Sc5Fe(1 1 0) (space group C2/m), film 12.2 angstroms in thickness | r2SCAN | computed band gap Eg: 0.00 eV
Ba2Ga3Al4Ge (space group P-4m2) | SG4 (remark: doubtful) | density of states within about 0.4 eV of the Fermi energy: 0.237 states/eV per atom
Ca2Ir4ZnP3 (space group P-4m2), neutral P vacancy (5-fold site), 30-atom cell, from the pure elements | PBEsol | E_form: 3.27 eV
tetragonal VIr, Nb_Ir, on 1 of 16 sublattice sites | LDA (VWN) | density of states within about 0.4 eV of the Fermi energy: 0.969 states/eV per atom
Cs2TlMnCl6 (space group Fm-3m) | PBEsol | bulk modulus B: 24 GPa
Cu2GaAlS2Se2 (space group C2), Hg substituting for Cu (site 2 of 2), 1 in 10 | r2SCAN | lattice parameter along the a axis: 7.834 angstrom | b-axis length: 10.83 angstrom | unit-cell edge length c: 5.495 angstrom | mean dopant-site bond length (CN = 4): 2.717 angstrom | relative change in volume per atom: 2.691 %
ordered AlP0.25As0.75 (space group Pm), Al_P^{0}, 32 atoms per supercell | TASK | computed widest gap in the density of states around EF: 1.226 eV | computed energy of the lowest unoccupied state relative to the highest occupied state: 0.528 eV
Pt2CuAl2 (space group P4/mbm), Ir_Pt, on 1 of 12 sublattice sites | HSE06 (remark: doubtful: it includes the strain energy of another functional's geometry) | substitution energy: 0.34 eV